First-principles data

[HSE06] ZnTe, interstitial N diffusion, net charge 0, unpaired electrons: 1 (remark: The search reached its limit of time before it had tried every likely hop, so a lower path is likelier than usual): 3D migration barrier = 0.88 eV
[r²SCAN] Na3InP2O8(100) in C2/m, #12, half a layer of O termination above Na: surface energy γ = 0.78 J/m^2
[HSE06] GaZn3AgS5 in P1, #1, Al-on-Zn substitution, 1a position with (x, y, z) = (0.5, 0.34, 1.0): E(+/0) - E_VBM = 2.82 eV, E_CBM - E(+/0) = 0.04 eV
[r2SCAN+rVV10 with HSE06 band edges] Te in R-3, #148, substitutional As atom (remark: further charges may be stable): E(+/−) - E_VBM = 0.01 eV, E_CBM - E(+/−) = 0.89 eV
[r²SCAN] TiSb2 in I4/mcm, #140, phosphorus dissolved at low concentration (remark: it replaces Sb): dissolution energy at saturation = 1.72 eV, ΔV = -9.9 Å³ per solute atom
[r2SCAN+rVV10] PbS3(102) in P21/m, #11, Pb (out of PbS) termination above S (out of PbS) and S: surface energy γ = 0.24 J/m^2
[r2SCAN with HSE06 band edges] high-BaSi2O5, Al-on-Si substitution, 8f (0.24, 0.38, 0.18): E(0/−) - E_VBM = 1.67 eV, E_CBM - E(0/−) = 4.91 eV
[r²SCAN] Cu2ZnSiSe3S in Cm, (11-1) surface, ending in Se over Si, from the bulk band edges: electron affinity (EA) = 4.50 eV
[r2SCAN with HSE06 band edges] 10H-ZnS in P63mc, In on Zn's site, site 2b at 1/3 2/3 0.1, in the growth that favours it most (remark: further charges may be stable): formation energy at the VBM for charge state +1 = -1.54 eV, formation energy at the VBM for charge state -1 = 4.68 eV
[r²SCAN] PuRh2Si2 in I4/mmm, (103) surface, ending in Rh over Si: site-projected magnetic moment of the outermost Pu atoms = 5.09 μ_B
[r²SCAN] GdH2 in Fm-3m, #225: enthalpy of formation = -0.74 eV atom⁻¹ [observed: formation enthalpy = -45.5 kcal/mol (298 K)]
[r2SCAN with HSE06 band edges] cubic ZnO2: p-type doping limit above the VBM = -0.59 eV, n-type doping limit (E_CBM − EF) = 2.55 eV
[r²SCAN] α-quartz GeO2 in P3121, F on O's site next to a vacancy of Ge (remark: F_O–v_Ge(-3) may not be converged; F_O–v_Ge can rearrange into a lower defect): metastable E(2−/3−) - E_VBM = 2.84 eV
[r²SCAN] ordered LaIn0.5Ga0.5(100) in P4/mmm, #123, 2 La termination above InGa: vacuum work function = 3.08 eV
[r2SCAN+rVV10] ordered ZnTe0.5Se0.5(10-10) in P3m1, #156, ZnTe termination above ZnSe and, on the other side, ZnSe termination above ZnTe: average surface energy of the two slab faces = 0.39 J/m^2, mean tensile surface stress averaged over in-plane directions = 0.2 N/m
[r2SCAN+rVV10] Bi8Te3(10-11) in R-3m, #166, Te termination above Bi, Bi and Bi: azimuthally averaged tensile surface stress = 1.0 N/m
[r²SCAN] Mn3NbP6O24(0001) in R3, #146, Mn termination above 3 O, 3 O, 3 P, 3 O and MnO3: vacuum work function = 7.47 eV
[r²SCAN] Ir0.5Rh0.5Si in Pnma, #62, random solid solution: mixing energy per atom (ΔE_mix) = -8.3 meV atom⁻¹, ΔH_mix/[x(1 − x)] = -0.066 eV per shared site, mass per unit volume = 10.51 g/cc, excess volume relative to Vegard's law = -0.1 %
[r2SCAN with HSE06 band edges] Sr3BO3P in P63/mmc, #194, P-on-O antisite defect (remark: further charges may be stable): E(3+/+) - E_VBM = 0.42 eV, E_CBM - E(3+/+) = 2.49 eV, E(+/−) - E_VBM = 1.65 eV, E_CBM - E(+/−) = 1.26 eV
[r2SCAN with HSE06 band edges] ordered Ga0.5Al1.5O3 in P-1, #2, Nd-on-Ga substitution: ZPL (e⁻ capture at q = +1) = 4.71 eV, structural relaxation energy after a defect of charge +1 captures an electron = 1.45 eV, average phonon energy for electron capture in charge state +1 = 72 meV, lower-bound estimate of the Huang–Rhys parameter S for electron trapping in charge state +1 = 20.2, classical energy barrier to non-radiative electron capture by the defect in charge state +1 = 1.83 eV, photoluminescence peak energy for radiative recombination of a conduction-band electron with the defect in charge state +1 = 3.26 eV
[r2SCAN with HSE06 band edges] ordered Hf0.875Zr0.125O2 in P-1, #2, Hf self-interstitial (remark: further charges may be stable): E(+/0) - E_VBM = 4.51 eV, E_CBM - E(+/0) = 1.08 eV
[r2SCAN+rVV10 with HSE06 band edges] CdCu2GeTe2Se2 in Fmm2, #42, F-on-Te substitution: E(+/−) - E_VBM = 0.29 eV, E_CBM - E(+/−) = 0.32 eV
[r2SCAN+rVV10 with HSE06 band edges] C16H6O8Pb2 in C2/m, #12, N-on-O substitution, 8j, frac. coords. 0.2 0.19 0.79, atomic μ fixed by the host's decomposition phases: formation energy at the VBM for charge state +1 = 3.27 eV, formation energy at the VBM for charge state 0 = 2.73 eV, formation energy at the VBM for charge state -1 = 4.17 eV
[r²SCAN] CoMgLa2(100) in C2/m, #12, half a layer of Mg termination above La: vacuum work function = 3.19 eV
[r2SCAN+rVV10 with HSE06 band edges] cinnabar (HgS), In-on-Hg substitution, under the most favorable growth conditions for the defect: defect formation enthalpy with the Fermi energy at midgap = 0.36 eV
[r2SCAN+rVV10] Ba2GeTe2S2(001) in P21/m, #11, Ba termination above Te and 2 S: azimuthally averaged tensile surface stress = 0.2 N/m
[r2SCAN+rVV10 with HSE06 band edges] Sr3GeO in Pnma, O vacancy, in the growth that favours it most (remark: further charges may be stable): formation energy at the VBM for charge state +2 = 1.42 eV, formation energy at the VBM for charge state +1 = 0.49 eV, formation energy at the VBM for charge state 0 = 0.90 eV
[HSE06] MgNaAs(100) in P4/nmm, #129, half a layer of MgNaAs termination above MgNaAs, from the bulk band edges: electron affinity (EA) = 2.69 eV
[r²SCAN] PtAgF5(010) in C2/c, #15, 2 F termination above Ag: surface energy γ = 0.13 J/m^2
[r²SCAN] Cr6ScGe6 in Amm2, #38, neutral Ge vacancy, 4e site (0.5, 0.16, 0.51), under Ge-rich conditions: defect formation energy (no ionic relaxation) = 2.17 eV, net moment change = 1 μ_B
[r²SCAN] CsAlF4 in P-62m, neutral Cs vacancy, Cs-rich: defect formation energy (no ionic relaxation) = 7.73 eV, net moment change = 1 μ_B
[DD-RSH-CAM] InSiSe3 in P-31m, #162, Br-on-Se substitution (remark: further charges may be stable): E(+/0) - E_VBM = 1.89 eV, E_CBM - E(+/0) = 0.01 eV